When zinc-blende AlN co-doped with 8.33% Be on the cation sublattice and 8.33% O on the anion sublattice (relaxed lattice parameters and positions (zero stress), one Al44Be4N44O4 SQS, no configurational averaging) is calculated with r2SCAN+rVV10, the volume per cation is 20.39 Å3.

When Zr-doped layered hexagonal Al0.75Sc0.25N with charge-compensating cation vacancies (Zr on 18.8%, vacancies on 6.25% of cation sites), layers held flat (relaxed lattice parameters and positions (zero stress), one Al24Sc12Zr9N48 SQS, no configurational averaging) is calculated with r2SCAN+rVV10, the volume per cation is 23.34 Å3 and the c/a axial ratio is 1.263.

We ran r2SCAN+rVV10 on zincblende Al0.67Sc0.33N with 2.08% B cation substitution (relaxed lattice parameters and positions (zero stress), one Al31Sc16BN48 SQS, no configurational averaging) and found that its volume per cation is 23.02 Å3.

When rock salt Al0.75Sc0.25N with Ga on 25% of the cation sites (stress-free, one quasi-random Al24Sc12Ga12N48 cell) is calculated with r2SCAN+rVV10, the volume per cation is 18.67 Å3.

We ran r2SCAN+rVV10 on zinc-doped ZrO2 in the polar Pca2_1 phase, Zn on 6.25% of cation sites with compensating V_O on 3.12% of O sites (unstressed, a single quasi-random Zr30Zn2O62 supercell, uniform P reversal in which polar and spacer layers trade places) and found that its volume per cation site (TS) is 33.95 Å3 and its calculated VBM–CBM gap (at the transition state) is 4.0 eV.

When wurtzite-type GaN with scandium substituted on 8.33% of the cation sites ((0001) film, -3% biaxial strain, one Ga44Sc4N48 SQS, lowest-barrier unconstrained switching path found, 48 f.u.) is calculated with r2SCAN+rVV10, the volume per cation site (TS) is 22.73 Å3, the axial ratio c/a at the transition state is 1.746 and the calculated VBM–CBM gap (at the transition state) is 2.6 eV.

When layered hexagonal phase of AlN containing beryllium at 16.7% and hafnium at 16.7% of the cation sites, constrained to stay flat (relaxed lattice parameters and positions (zero stress), one Al32Be8Hf8N48 SQS, no configurational averaging) is calculated with r2SCAN+rVV10, the volume per cation is 20.44 Å3 and the c/a axial ratio is 1.306.

We ran r2SCAN+rVV10 on calcium-doped HfO2 in the polar Pca2_1 phase, Ca on 3.12% of cation sites with compensating V_O on 1.56% of O sites (0% biaxially strained (001) film, disorder represented by a single Hf31CaO63 SQS, concerted polarization flip along the tetragonal pathway) and found that its volume per cation site (TS) is 33.30 Å3 and its calculated VBM–CBM gap (at the transition state) is 4.6 eV.

We ran r2SCAN+rVV10 on tetragonal (P42/nmc) Hf0.5Zr0.5O2:Gd with Gd at a cation-site fraction of 12.5% and compensating V_O at an O-site fraction of 3.12% (epitaxially strained to the (001) plane of the polar phase at +2% biaxial strain, in its own lowest-energy orientation, single Hf14Zr14Gd4O62 SQS) (remark: the tetragonal cell is distorted, and is tetragonal only on average) and found that its volume per cation is 35.27 Å3 and its average in-plane stress (positive = tensile, negative = compressive) is 7.8 GPa.

When wurtzite AlN with Sc on 29.2% of the cation sites (stress-free, one quasi-random Al34Sc14N48 cell, lowest unconstrained path found for polarization reversal in 48 formula units) is calculated with r2SCAN+rVV10, the volume per cation site (TS) is 22.96 Å3, the axial ratio c/a at the transition state is 1.527 and the calculated VBM–CBM gap (at the transition state) is 3.2 eV.

When B1-phase Ga0.75Sc0.25N with Y occupying 12.5% of cation sites (relaxed lattice parameters and positions (zero stress), one Ga30Sc12Y6N48 SQS, no configurational averaging) is calculated with r2SCAN+rVV10, the volume per cation is 21.46 Å3.

When Gd,Ga-codoped polar orthorhombic (Pca2_1) Hf0.5Zr0.5O2 with Gd on 3.12% and Ga on 3.12% of the cation sites and compensating vacancies on 1.56% of the O sites (cell relaxed to zero stress, single Hf15Zr15GdGaO63 SQS, lowest-energy polarization inversion path found with no imposed uniformity, 32 f.u.) is calculated with r2SCAN+rVV10 (remark: 4f levels left out), the volume per cation site (TS) is 33.64 Å3 and the calculated VBM–CBM gap (at the transition state) is 4.3 eV.